First-principles data

rock-salt ScN in Fm-3m, (001) surface, 20.3 Å film by r²SCAN → valence band maximum below the vacuum level 3.70 eV
fluorite-type cobalt disilicide, neutral silicon vacancy (V_Si), 24-atom cell, Si-rich growth conditions by SevenNet-l3i5 (machine-learned potential) → defect formation energy 2.26 eV
monoclinic ordered In0.25Ga0.25Al0.5N in Pm by PBE0 → calculated width of the largest electronic gap close to E_F 3.623 eV, calculated energy separation between the highest filled and lowest empty states 3.623 eV
rhombohedral ordered PbSe0.5Te0.5 in R-3m, neutral lead vacancy (V_Pb), 28-atom simulation cell, with respect to the elemental phases by vdW-DF-cx (remark: doubtful) → defect formation energy 2.15 eV
GaVC2 in P63mc, (11-20) surface, 6.6 Å film by HSE06 → calculated lowest direct band-gap energy E_dir 1.378 eV
rock-salt TiN in Fm-3m, Nb substituting for Ti, 1 in 16 by PW91 → density of states within about 0.4 eV of the Fermi energy 0.413 states/eV per atom
orthorhombic ordered NbW0.5Mo0.5S4 in Pmm2, niobium-site tantalum (Ta_Nb) (site 2 of 2), 1 out of 4 by r2SCAN+rVV10 (remark: doubtful: the cells may differ in a second way, such as a distortion that only some of them made, so their differences needn't come from the stated change) → density of states within about 0.4 eV of the Fermi energy 0.332 states/eV per atom
orthorhombic P (phosphorus) in Cmce, neutral interstitial phosphorus (P_i), 48 atoms per supercell by r²SCAN → density of states within about 0.4 eV of the Fermi energy 0.110 states/eV per atom